Q: What does r²SCAN+rVV10 with HSE06 band edges give for Fm-3m LaS(100) on I41/amd ScVO4(110) (remark: this method failed a lab check: a barrier's change between two metals on one substrate)?
A: The E$_c$ − E$_F$ at the interface is 0.444 eV and the E$_F$ − E$_v$ at the interface is 3.70 eV.

Q: What does r²SCAN with HSE06 band edges give for BP(110) covered by NiSi$_2$ (remark: this method failed a lab check: a barrier's change between two contacts on one III–V crystal; this method failed a lab check: a barrier's change between two nitrides or other such compounds on Si or Ge)?
A: The E$_c$ − E$_F$ at the interface is 1.07 eV and the E$_F$ − E$_v$ at the interface is 0.874 eV.